Q: What does r2SCAN on r2SCAN+rVV10 geometries give for a free-standing (111) slab of polar orthorhombic (Pca21) HfO₂ with 2 cation layers (polar axis along c, 1×2 cell, 1 O²⁻ moved from the negative to the positive face per 90 Å² cell, face polarity as cut) (remark: not checked against measurements)?
A: The bulk energy of the parent phase with respect to monoclinic P21/c bulk is 61.7 meV per cation.

Task: estimate the r2SCAN+rVV10 result for the reaction Hf-O + HF → Hf-F + H-O of one molecule with one Hf-O bond in Hf₂Si₂O₅N₂ glass (at one Hf–O bond (2.04 Å) chosen for its low-lying transition state, where the attacked Hf has 2 N and 3 O neighbors and the leaving O has 3 Hf, at 100° and 143° to the bond) (remark: a learned potential made the glass).
Answer: ZPE correction to the energy of the unreacted molecule next to the bond (relative to the free gas and bare glass) 0.06 eV

Task: estimate the LC-ωPBE-D3(BJ)/SMD//B3LYP-D4 result for the aqueous Si(NH₂)₃-NHCH₃ + OH⁻ reaction (Si–N cleavage, SiCN cluster model) (3 extra explicit H2O, [etchant] = 1 M, associative pathway) (remark: this method missed its lab check; in ωB97M-V/SMD it lies below a neighboring minimum, so is no barrier from that side).
Answer: ΔG(separated reactants → TS2) at 25 °C (H transfer) 47.1 kJ mol⁻¹ and G_rel of the 3rd TS (Si-N bond-breaking step, T = 25 °C, zero at isolated reactants) 27.0 kJ mol⁻¹

Q: What does HSE06-D3(BJ)//r2SCAN+rVV10 give for the reaction SiH2Br2(g) → SiH2Br* + Br* (dissociative adsorption) at the two atoms of one dimer (bare Si and bare Si) on otherwise hydrogen-terminated Si(001)-2×1 surface (in-plane supercell area of 2.36 nm²) (remark: its k-points omit Γ, so the gap may be too wide)?
A: The calculated E_gap (thin slab, incl. surface states, before reaction) is 1.56 eV, the highest occupied orbital energy E_HOMO of the unreacted slab (vacuum level at zero) is -5.34 eV, the slab LUMO energy relative to vacuum before the reaction step is -3.78 eV, the calculated electronic gap of the thin slab model with its surface states in the TS structure is 2.06 eV and the calculated thin-slab band gap including surface states with the products adsorbed is 2.40 eV.

Q: What does RPBE on rescaled r2SCAN geometries (VASP) give for Mo on Al's site at the antiphase boundary on (111) in Al3Sc in Pm-3m (with a shift of 1/2[1-10]) (remark: not checked against measurements)?
A: The E_seg at the site nearest the fault plane, negative for binding is 0.001 eV and the minimum segregation energy among sites near the fault, negative if attractive is -0.851 eV.

Task: estimate the r²SCAN result for an O atom (bonded to 1 Ga and 2 Zn; 3.13 Å from the defect) at interstitial H (charge -1; as H on metal; nearest metals Zn at 1.7 Å, Zn at 1.8 Å, Zn at 2.4 Å, Zn at 2.6 Å and Zn at 2.6 Å) in amorphous In-Ga-Zn oxide (In:Ga:Zn = 1:1:4) (remark: not checked against measurements; a learned potential made the glass; usually not the lowest form at this charge; without the cell's charged background, about 0.2 eV higher per unit of positive charge; with the core hole its sign may differ).
Answer: initial-state O 1s core-level shift (CLS) from the mean O binding energy in the defect-free film 0.06 eV and initial-state O 1s core-level shift (CLS) from the same atom's binding energy in the pristine structure -0.18 eV

Task: estimate the GGA-PBEsol result for the band of the Si-O stretch of OH bonded to Si (the lower in wavenumber of 2 such; one mode per cell) at the reacting site after the step O-SiH3* + H2O → O-SiH2(OH)* + H2 (earlier: SiH3(NiPr2) binds at O-H and loses NiPr2 as HNiPr2) on OH-terminated α-cristobalite SiO₂(101) with 4.9 single Si-OH groups per nm² (in-plane cell area of 1.6 nm²) (remark: not checked against measurements; the product may have lower forms; rough, from few k-points).
Answer: in-plane infrared intensity Ix + Iy per cell 27 km/mol

Q: What does GGA-PBEsol give for Sc-substituted wurtzite AlN (33.3% cation-site substitution) ((0001) film, εxx = εyy = +3%, single SQS cell (Al₃₂Sc₁₆N₄₈)) (remark: the same calculation in r2SCAN+rVV10 missed its lab check)?
A: The ordinary component of the high-frequency dielectric tensor, E ⊥ c is 5.50 and the electronic contribution-only relative permittivity ε∞,33, 3 ∥ c is 5.95.

Task: estimate the r2SCAN+rVV10 on rescaled rev-vdW-DF2 geometries result for F_Mo defect 2.4 Å beneath the Si-terminated hexagonal MoSi₂(101̄1) surface (off-site relaxation of F) (remark: the same calculation in rev-vdW-DF2 missed its lab check on pure metals; metastable, as the impurity lies over 1 eV lower away from the site).
Answer: ΔE for host + HF(g) → host with F replacing one Mo + ½ H₂(g) + Mo(s) 3.08 eV and E_segr from a like site at 4.6 Å depth to this site (negative if exothermic) -0.75 eV

Task: estimate the DFT-LDA result for ZrO₂ (polar orthorhombic, Pca2_1) co-doped with Y on 6.25% and Ti on 3.12% of cation sites, with charge-compensating vacancies on 1.56% of the O sublattice (mechanically free, single Zr₂₉Y₂TiO₆₃ SQS, monodomain, long axis as 1, polarization as 3, sign of P taken from the fluorite reference) (remark: not checked against measurements).
Answer: piezoelectric coefficient e31 -0.78 C m⁻², piezoelectric coefficient e32 -1.50 C m⁻², piezoelectric coefficient e15 -0.06 C m⁻² and piezoelectric coefficient e24 0.83 C m⁻²

Q: What does r2SCAN-D4//ωB97X-D3(BJ) give for the vapor-phase oxidative addition (OA) step Ir(CH₂CHCH₂)(CO)₂ + Si₂H₆ → Ir(CH₂CHCH₂)(SiH₃)₂(CO)₂ (remark: the same calculation in ωB97M-V missed its lab check on transition metals' reaction enthalpies)?
A: The enthalpy change from reactants to products at 298 K is -104.7 kJ mol⁻¹.

Task: estimate the harmonic transition-state theory on RPBE//rev-vdW-DF2 result for the conversion of adsorbed NH₂ and adsorbed oxygen into adsorbed NH and adsorbed OH on Rh(111).
Answer: lg(kf/s⁻¹) at 200 °C, site-normalised, unit coverages 1.4, lg(kf/s⁻¹) at 300 °C, site-normalised, unit coverages 3.4, lg(kf/s⁻¹) at 400 °C, site-normalised, unit coverages 4.9 and log10 of the reverse rate coefficient in s⁻¹ per surface site at 300 °C, for unit coverages of the reacting species 3.7

Task: estimate the rev-vdW-DF2 result for an ordered monolayer of the alcohol C8H18O (R-OH → RO* + ½ H2, R = octyl) on bare Cu(111) (4.55 molecules per nm², 1 per cell) (remark: this kind of calculation missed its lab check; such tilts were far too large).
Answer: tail-group tilt (from surface normal) 39 °

Task: estimate the LDA on r2SCAN geometries result for the γ-line for a rigid shift of 1/2[11̄1] on the (110) plane of WSi₂ in I4/mmm (interlayer gap 2.34 Å at the cut, pre-stretched by 3% along the slip-plane normal, stress held constant and its work counted) (remark: not checked against measurements).
Answer: unstable stacking-fault energy, also relaxed sideways 1801 mJ/m²

Q: What does transition-state theory on HSE06-D3(BJ)//r2SCAN+rVV10 give for the reaction Ru(tmm)(CO)3 → Ru(tmm)(CO)2* + CO (Ru(tmm)(CO)3 = tricarbonyl(trimethylenemethane)ruthenium) at a full inhibitor layer of CF3COOH (bound by CF3COOH + NH2* → C2O2F3* + NH3; 3.4 per nm²), less one molecule per cell, on amorphous Si₃N₄, surface groups: 4.3 NH₂/nm² + 4.3 NH/nm² (surface cell area 1.16 nm², p = 10 Pa) (remark: not checked against measurements; an unconfirmed saddle; its edge-sharing tetrahedra may be unusually reactive; one patch of a glass that a learned potential made; the slab has a lower form; with estimated vibrations)?
A: The activation energy for reaction out of the adsorbed state from the Arrhenius equation at 250 °C is 1.91 eV, the lg(k/s⁻¹) for the reaction starting from the adsorbed state, 250 °C is -4.9, the lg(k_rev/s⁻¹), T = 250 °C is 6.2 and the base-10 logarithm of the reactive sticking coefficient, 250 °C is -17.2.

Q: What does r2SCAN ΔSCF on HSE06 geometries give for an O atom (bonded to 4 Hf at 2.08 to 2.31 Å; 2.8 Å into the amorphous HfO2 from the interface) in a stack of HfO₂ on gallium-terminated (001) GaAs (remark: atoms' shifts narrowly missed their lab check; one small model of the interface)?
A: The O 1s BE shift (reference: mean peak position inside the amorphous HfO₂ film) is 0.17 eV.

Task: estimate the LC-ωPBE-D3(BJ)/SMD//B3LYP-D4 with no outer waters result for the aqueous half-reaction [Ni(OH)3(H2O)3] + H⁺ + e⁻ ⇌ [Ni(OH)2(H2O)4] (remark: the same calculation in ωB97M-V/SMD missed its lab check; the method's mean absolute error on like measurements is 0.44 V).
Answer: standard half-cell reduction potential versus SHE 1.74 V

Task: estimate the r²SCAN result for an In atom (bonded to 6 O; 3.81 Å from the defect) at an O vacancy holding one H (charge +1; as H on metal; the missing O was bonded to 2 In and 2 Ga; nearest metals Ga at 1.8 Å, Ga at 2.1 Å, In at 2.5 Å, In at 2.5 Å and Zn at 3.2 Å) in amorphous In-Ga-Zn-O (In:Ga:Zn = 4:2:3) (remark: not checked against measurements; a learned potential made the glass; without the cell's charged background, about 0.2 eV higher per unit of positive charge; with the core hole its sign may differ).
Answer: initial-state In 1s core-level shift (CLS) from the mean In binding energy in the defect-free film -0.04 eV and initial-state In 1s core-level shift (CLS) from the same atom's binding energy in the pristine structure 0.07 eV

Q: What does B3LYP-D4/C-PCM give for the second transition state in the aqueous cleavage of the Si-H bond of Si(SiH3)(NH2)(OH)-H (a cluster model of silicon with nitrogen) by OH⁻ (3 further explicit waters, etchant at 1 mol/L, associative path; at this point: Si-H breaks and 2 H transfers)?
A: The length of the Si–H bond to the leaving group is 2.369 Å and the magnitude of the imaginary vibrational frequency is 481 cm⁻¹.

Task: estimate the scalar-relativistic r2SCAN result for a single gas-phase pair of neutral As and Zr atoms (for the lowest-energy unrestricted determinant found).
Answer: difference between the numbers of majority- and minority-spin electrons at 0.7 Å 1, difference between the numbers of majority- and minority-spin electrons at 0.8 Å 1, difference between the numbers of majority- and minority-spin electrons at 0.9 Å 1, difference between the numbers of majority- and minority-spin electrons at 1 Å 1, difference between the numbers of majority- and minority-spin electrons at 1.1 Å 3 and difference between the numbers of majority- and minority-spin electrons at 1.2 Å 3

Q: What does B2GP-PLYP-D3(BJ)//ωB97X-D3(BJ) give for gaseous OsOCl4 (name: tetrachlorooxoosmium) (remark: not checked against measurements)?
A: The IE_v is 10.07 eV, the ionization energy (adiabatic) is 10.02 eV, the vertical electron affinity (VEA) is 3.01 eV, the EA_ad is 3.68 eV and the VDE (anion) is 3.87 eV.

Q: What does harmonic transition-state theory on RPBE//rev-vdW-DF2 give for the reaction Ru(C6H6)(chd)* → Ru(cyclo[CCHCHCHCHCH])(chd)* + H* on Ru(0001) precovered with 1.3 C6H6 per nm² (1.59 nm² cell, chd: 1,3-cyclohexadiene) (remark: the barrier may be too high, as the path starts above the reactants' lowest state; any barrier to entering the layer is left out)?
A: The log10 of the reactive sticking coefficient at 300 °C, neglecting site blocking by the layer is -15.0.

Task: estimate the r2SCAN+rVV10 result for wurtzite ZnO co-doped with Na (4.17% of cation sites) and Y (4.17% of cation sites) (zero external stress, random alloy modelled by one Zn₄₄Na₂Y₂O₄₈ SQS).
Answer: effective coordination number of O 3.9 and mean bond length at O sites 1.978 Å

Q: What does DD-PBE0 give for interstitial H in amorphous InGaZnO4 of low density (5.53 g/cm³) (mean over samples) (remark: a learned potential made the glass; not checked against measurements; some of its traps are shallow in r2SCAN, and may ionise in a larger cell)?
A: The Ec − E(+1/-1), lowest-energy site for each charge state is 0.06 eV.

Task: estimate the r²SCAN result for a Zn atom (with a share of the trapped electrons; neighbours O at 1.91, 1.98 and 2.00 Å; nearest metal Zn at 2.46 Å; 4.1 Å from the defect) at interstitial H (charge -1; as a hydroxyl; nearest metals Zn at 2.4 Å, Zn at 2.5 Å, Zn at 2.5 Å, Zn at 2.5 Å and Zn at 2.6 Å) in a-In-Zn-O (cation ratio In:Zn = 1:5) (remark: such values missed their lab check; a learned potential made the glass; it may ionize in a larger cell; metals trap two of the electrons, and in HSE06 such forms are almost never as stable as charge +1; the sign means little, as η is near 1).
Answer: ⁶⁷Zn NQCC (C_Q) -15.0 MHz and quadrupolar asymmetry 0.87

Q: What does rev-vdW-DF2 give for an ordered monolayer of the carboxylic acid C11H5F17O2 (R-COOH → RCOO* + H*, R = 1H,1H,2H,2H-perfluorodecyl, H* on a surface anion) on bare (1̄11)-oriented monoclinic ZrO₂ surface (molecular coverage 3.38 nm⁻², 3 per periodic cell) (remark: this kind of calculation missed its lab check; such changes were mostly too negative)?
A: The work function shift ΔΦ on coating (vacuum-level step, excluding band bending) is -0.17 eV.

Q: What does CCSD(T)//ωB97X-D3(BJ) give for the gas-phase dissociative ionization e⁻ + SiH2(thf) → SiH(thf) + H⁺ + 2 e⁻ (thf: tetrahydrofuran) (remark: not checked against measurements)?
A: The thermodynamic threshold energy at 0 K is 16.91 eV.

Q: What does r²SCAN give for a Zn atom (neighbours O at 1.87, 1.93 and 1.96 Å; nearest metal Zn at 3.13 Å; 2.93 Å from the defect) at interstitial H (charge +1; as a hydroxyl; nearest metals Zn at 2.3 Å, Ga at 2.4 Å, Zn at 2.9 Å, Zn at 3.0 Å and In at 3.0 Å) in amorphous In-Ga-Zn-O (In:Ga:Zn = 2:1:1) (remark: such values missed their lab check; a learned potential made the glass; the structure isn't a minimum in HSE06)?
A: The ⁶⁷Zn NQCC (C_Q) is 50.4 MHz and the quadrupolar asymmetry is 0.26.

Task: estimate the rev-vdW-DF2//r2SCAN+rVV10 result for the etch reaction Ir(s) + 2 HCl(g) + 3 CO(g) → IrCl2(CO)3(g) + H2(g) of bulk-phase Ir in Fm-3m (remark: only r2SCAN+rVV10 has a lab check's verdict).
Answer: ΔE_rxn per atom removed (overall reaction) -1.33 eV

Task: estimate the GGA-PBEsol result for substitutional Zn (W site) at the 1/2⟨111⟩ dislocation of edge character in W in Im3̄m (b = 1/2⟨111⟩, line direction ⟨112⟩, slip plane (110), defect spacing of 7.7 Å along the line) (remark: the same calculation in r2SCAN missed its lab check).
Answer: binding energy to the dislocation (positive = attractive) 1.08 eV

Q: What does r²SCAN give for a Ga atom (bonded to 5 O; 2.99 Å from the defect) at interstitial H (charge -1; as H on metal; nearest metals Zn at 1.6 Å, Ga at 2.2 Å, Ga at 2.4 Å, Ga at 2.9 Å and Ga at 3.0 Å) in a-Ga-Zn-O (cation ratio Ga:Zn = 1:1) (remark: not checked against measurements; a learned potential made the glass; usually not the lowest form at this charge; without the cell's charged background, about 0.2 eV higher per unit of positive charge; with the core hole its sign may differ)?
A: The initial-state Ga 1s core-level shift (CLS) from the mean Ga binding energy in the defect-free film is -0.01 eV and the initial-state Ga 1s core-level shift (CLS) from the same atom's binding energy in the pristine structure is 0.11 eV.

Q: What does r2SCAN-D4//ωB97X-D3(BJ) give for the reaction GaOI(g) + e⁻ → GaO⁺(g) + I⁻(g) + e⁻ (remark: not checked against measurements)?
A: The thermodynamic threshold energy at 0 K is 9.53 eV.